Computed values

At the DFT (r2SCAN) level, FeNi4Pt (Cmmm) shows a mean Bader charge on iron atoms of 0.74 e, a mean Bader charge on nickel atoms of 0.03 e and a mean Bader charge on platinum atoms of -0.88 e.
At the DFT (r2SCAN) level, CoCu3Ga6 (P3m1) shows a mean Bader charge on cobalt atoms of -0.50 e, a mean Bader charge on copper atoms of -0.27 e and a mean Bader charge on gallium atoms of 0.22 e.
According to r2SCAN+rVV10, LiBiP2Se6 (R-3) has a mean Bader charge on lithium atoms of 0.89 e, a mean Bader charge on bismuth atoms of 1.14 e, a mean Bader charge on phosphorus atoms of 0.42 e and a mean Bader charge on selenium atoms of -0.48 e.
At the r2SCAN+rVV10 level, La2AuInSe5 (Cmc21) shows a mean Bader charge on lanthanum atoms of 1.85 e, a mean Bader charge on gold atoms of -0.11 e, a mean Bader charge on indium atoms of 1.17 e and a mean Bader charge on selenium atoms of -0.95 e.